{"formula": "gas-phase ligand exchange via proton transfer AlF3 + CH3CH(CH3)OH → Al(CH3CH(CH3)O)F2 + HF", "xc": "r2SCAN-D4//ωB97X-D3(BJ)", "298 K reaction enthalpy [kJ/mol]": 38.9}
{"formula": "gas-phase reaction CH3CH(CH3)CHC(CH3)CH3 → CH3CHCHC(CH3)CH3 + CH3", "xc": "ωB97M(2)//PBE0-D3(BJ)", "ΔH_298K of reaction [kJ/mol]": 312.0}
{"formula": "gas-phase reaction Ir(acac)3 → Ir(acac)2 + acac", "case": "acac: acetylacetonate", "xc": "r2SCAN-D4//PBE0-D3(BJ)", "remark": "not checked against measurements", "ΔH_298K of reaction [kJ/mol]": 313.8}
{"formula": "gas-phase reaction Ti(C6H6)2 → Ti(C6H6) + C6H6", "xc": "ωB97M(2)//PBE0-D3(BJ)", "remark": "not checked against measurements; far from the other functionals; a ground state's spin is unsure", "ΔH_298K of reaction [kJ/mol]": 351.3}
{"formula": "gas-phase reaction Al(CH3)3 + H2O2 → Al(CH3)2(OOH) + CH4", "xc": "PBE0-D3(BJ)//ωB97X-D3(BJ)", "298 K reaction enthalpy [kJ/mol]": -149.0}
{"formula": "gas-phase reaction SiH3N(C(CH3)(NCH(CH3)2))(CH(CH3)2) → SiH3N(C(CH3)(NCHCH3))(CH(CH3)2) + CH3", "xc": "r2SCAN-D4//PBE0-D3(BJ)", "remark": "not checked against measurements", "ΔH_298K of reaction [kJ/mol]": 273.7}
{"formula": "bimolecular gas-phase abstraction step CH3 + In(CH3)3 → CH4 + In(CH2)(CH3)2", "xc": "r2SCAN-D4//ωB97X-D3(BJ)", "298 K reaction enthalpy [kJ/mol]": -18.4}
{"formula": "bimolecular gas-phase exchange HfF4 + AlCl3 → HfClF3 + AlCl2F", "xc": "CCSD(T)//ωB97X-D3(BJ)", "remark": "not checked against measurements", "298 K reaction enthalpy [kJ/mol]": -5.4}
{"formula": "bimolecular gas-phase abstraction step CH3 + PtF6 → CH3F + PtF5", "xc": "PW6B95-D3(BJ)//ωB97X-D3(BJ)", "remark": "the same calculation in ωB97M-V missed its lab check on transition metals' reaction enthalpies; strong spin-orbit coupling is left out", "298 K reaction enthalpy [kJ/mol]": -274.5}
{"formula": "bimolecular gas-phase abstraction step SiCl3 + RuOF4 → SiCl3F + RuOF3", "xc": "r2SCAN-D4//ωB97X-D3(BJ)", "remark": "the same calculation in ωB97M-V missed its lab check on transition metals' reaction enthalpies", "298 K reaction enthalpy [kJ/mol]": -300.9}
{"formula": "gas-phase reaction PH2(tBu) + H2O → PH2(OH) + isobutane", "xc": "ωB97M-V//PBE0-D3(BJ)", "remark": "not checked against measurements", "ΔH_298K for the reaction [kJ/mol]": -7.6, "ΔrG (298 K, 1 bar) [kJ/mol]": -12, "ΔrG (500 K, 1 bar) [kJ/mol]": -14, "ΔrG (700 K, 1 bar) [kJ/mol]": -15}
{"formula": "the gas-phase reaction SnH3(tBu) → SnH4 + Me2C=CH2", "xc": "CCSD(T)//PBE0-D3(BJ)", "remark": "not checked against measurements", "ΔH_298K for the reaction [kJ/mol]": 83.3}
{"formula": "gas-phase reaction Al(CH3CH(CH3)O)(CH3)2 + SiH(OSiH3)3 → AlH(CH3CH(CH3)O)(CH3) + Si(CH3)(OSiH3)3", "case": "second reactant: a molecular model of a hydride; surface modeled: silica", "xc": "r2SCAN-D4//ωB97X-D3(BJ)", "remark": "not checked against measurements", "298 K reaction enthalpy [kJ/mol]": -13.9}
{"formula": "reaction NbI5(g) + Si2H6(g) → Nb(SiH3)I4(g) + SiH3I(g)", "xc": "r2SCAN-D4//ωB97X-D3(BJ)", "remark": "not checked against measurements", "298 K reaction enthalpy [kJ/mol]": 15.1}
{"formula": "gas-phase reaction Al(iPr-amd)(C2H5)2 → AlH(iPr-amd)(C2H5) + C2H4", "case": "iPr-amd: N,N'-diisopropylacetamidinate", "xc": "ωB97M-V//PBE0-D3(BJ)", "remark": "this method missed its lab check", "ΔH_298K of reaction [kJ/mol]": 123.7}
{"formula": "Ru(tmm)(CO)2 + N2H4 → Ru(NH2)2(tmm)(CO)2 (oxidative addition, gas phase)", "case": "tmm: trimethylenemethane", "xc": "PBE0-D3(BJ)//ωB97X-D3(BJ)", "remark": "the same calculation in ωB97M-V missed its lab check on transition metals' reaction enthalpies; a species has a lower, rearranged form", "298 K reaction enthalpy [kJ/mol]": 28.9}